Calculated properties

With r²SCAN ΔSCF on r²SCAN+rVV10 geometries, we obtain for a Ti atom (in C9H21O3Ti; bonded to 3 O, and to 2 O of the surface) of the adsorbed product of the step Ti(OiPr)4 → Ti(OiPr)3* + OiPr* on bare TiO₂ anatase (101) surface (at a coverage of 0.86/nm²) (remark: its lab check passed, but had no case like this; its calibration, in a metal, may not carry over; the product may have lower forms; less sure for a transition metal in a compound) a binding energy Eb of the titanium 2p3/2 level with respect to the vacuum level of the surface without adsorbates (calibrated to one measured line) of 463.33 eV.

Calculations on a Ti atom (in Br3Ti; bonded to 3 Br, and to 4 Si and 3 Co of the surface) of reacted TiBr4 (split into Br3Ti (on Co and Si) and Br (on Co and Si)) on CoSi₂(111) (bare, Si-Co-Si termination) (at a coverage of 0.91/nm²) with PBEsol ΔSCF on r²SCAN+rVV10 geometries (remark: its lab check passed, but had no case like this; its calibration, in a metal, may not carry over; other products may be lower; less sure for a transition metal in a compound) yield an EB(Ti 2p3/2) (EF = 0, calibrated to one experimental line) of 454.64 eV.

Calculations on a Ti atom (bonded to 2 O at 1.92 to 2.06 Å, 4 N at 2.01 to 2.64 Å and 1 C at 2.08 Å; bonded to the added C; 0.4 Å outside the electrode's outer plane) at C on N's site (in the electrode's outer plane) in a stack of O-enriched TiN(001)/monoclinic ZrO₂(010)/TiN(001) heterostructure (O excess of 5.5 nm⁻²) with LAK ΔSCF on r²SCAN geometries (remark: atoms' shifts narrowly missed their lab check; one small model of the interface) yield a Ti 2p3/2 core-electron binding energy (CEBE) from the Fermi level, with one-line calibration to experiment of 456.21 eV and a Ti 2p core-level shift relative to the mean binding energy inside the defect-free electrode of 1.30 eV.

Calculations on a surface Ti atom (bonded to 8 Si, and to N of the adsorbate; 0.1 Å below the adsorbate-free surface's top heavy atom) beside intact adsorbed NH on clean C54-TiSi₂(001) slab (at a coverage of 0.64/nm²) with RPBE ΔSCF on r²SCAN+rVV10 geometries (remark: its lab check passed, but had no case like this; the thin slab distorts; the surface is metastable, as it has a lower form; its calibration, in a metal, may not carry over) yield an EB(Ti 2p3/2) (EF = 0, calibrated to one experimental line) of 453.82 eV.

Calculations on a Ti atom (bonded to 4 I, and to Ru of the surface) of intact adsorbed TiI4 on clean Ru(0001) surface (at a coverage of 0.99/nm²) with RPBE ΔSCF on r²SCAN+rVV10 geometries (remark: its lab check passed, but had no case like this; partly dissociated, with a bond stretched by over 18%; its calibration, in a metal, may not carry over; at best metastable, as a reacted form is lower; less sure for a transition metal in a compound) yield an EB(Ti 2p3/2) (EF = 0, calibrated to one experimental line) of 454.26 eV.

With r²SCAN ΔSCF on r²SCAN+rVV10 geometries, we obtain for a surface Ti atom (bonded to 5 N, and to Si of the adsorbate; 0.1 Å below the adsorbate-free surface's top heavy atom) beside reacted SiI4 (split into I3Si (on Ti) and I (on Ti)) on bare TiN(100) (coverage 0.86 per nm²) (remark: its lab check passed, but had no case like this; its calibration, in a metal, may not carry over; other products may be lower) an EB(Ti 2p3/2) (EF = 0, calibrated to one experimental line) of 454.74 eV.

With LAK ΔSCF on r²SCAN geometries, we obtain for a Ti atom (bonded to 5 N at 1.97 to 2.12 Å and 1 F at 2.37 Å; bonded to the added F; 2.2 Å into the electrode from the electrode's outer plane) at interstitial F (2.3 Å into the electrode from the electrode's outer plane) in a stack of (010)-oriented monoclinic HfO₂ between two (001)-oriented TiN electrodes (remark: atoms' shifts narrowly missed their lab check; one small model of the interface; the stack has a lower, rebuilt form; includes a wider rearrangement of the stack; atoms move off their sites) a Ti 2p3/2 core-electron binding energy (CEBE) from the Fermi level, with one-line calibration to experiment of 454.63 eV and a Ti 2p core-level shift relative to the mean binding energy inside the defect-free electrode of -0.34 eV.

With HSE06 ΔSCF on r²SCAN+rVV10 geometries, we obtain for a Ti atom (bonded to 4 O, and to O of the surface) of intact adsorbed Ti(OMe)4 on hydroxylated (0001) surface of α-Al₂O₃ with a bridging OH density of 15.3 nm⁻² (at a coverage of 0.73/nm²) (remark: its lab check passed, but had no case like this; its calibration, in a metal, may not carry over; less sure, as electrons probably drifted into a level that the hole pulls down; less sure for a transition metal in a compound) a binding energy Eb of the titanium 2p3/2 level with respect to the vacuum level of the surface without adsorbates (calibrated to one measured line) of 462.33 eV.

With PBEsol ΔSCF on r²SCAN geometries, we obtain for a Ti atom (bonded to 5 N at 2.06 to 2.15 Å and 1 O at 2.12 Å; bonded to the added O; 2.2 Å into the electrode from the electrode's outer plane) at O on N's site (in the electrode's outer plane) in a stack of TiN(001)–amorphous SiO₂–TiN(001) junction with O added at an areal density of 1.7 nm⁻² (remark: atoms' shifts narrowly missed their lab check; one small model of the interface) a Ti 2p3/2 core-electron binding energy (CEBE) from the Fermi level, with one-line calibration to experiment of 455.71 eV, a Ti 2p core-level shift relative to the mean binding energy inside the defect-free electrode of 0.16 eV, a titanium 2p chemical shift excluding final-state screening, referred to the average photoemission line inside the electrode when the defect is not present of 0.20 eV and a screening contribution to the Ti 2p binding-energy shift, referenced to the average inside the electrode of the defect-free stack of -0.04 eV.

With LAK ΔSCF on r²SCAN geometries, we obtain for a Ti atom (bonded to 2 O at 1.97 to 2.21 Å, 3 N at 1.99 to 2.10 Å and 1 F at 2.22 Å; bonded to the added F; in the electrode's outer plane that the polarization points towards) at interstitial F (1.1 Å outside the electrode's outer plane that the polarization points towards) in a stack of TiN(111)/Hf₀.₅Zr₀.₅O₂/TiN(111) heterostructure with an orthorhombic Hf₀.₅Zr₀.₅O₂ layer (remark: atoms' shifts narrowly missed their lab check; one small model of the interface; the stack's own moments are left out) a Ti 2p3/2 core-electron binding energy (CEBE) from the Fermi level, with one-line calibration to experiment of 454.74 eV and a Ti 2p core-level shift relative to the mean binding energy inside the defect-free electrode of -0.25 eV.

With r²SCAN ΔSCF on r²SCAN+rVV10 geometries, we obtain for a Ti atom (in Cl3Ti; bonded to 3 Cl, and to O of the surface) of the adsorbed product of the step O-H* + TiCl4 → O-TiCl3* + HCl on germanium (100) surface (2×1) whose dimers each carry one hydrogen atom and one OH group, with all the groups on the same side of the row (at a coverage of 0.78/nm²) (remark: its lab check passed, but had no case like this; its calibration, in a metal, may not carry over; the product may have lower forms; less sure, as electrons probably drifted into a level that the hole pulls down; less sure for a transition metal in a compound) a binding energy Eb of the titanium 2p3/2 level with respect to the vacuum level of the surface without adsorbates (calibrated to one measured line) of 461.88 eV.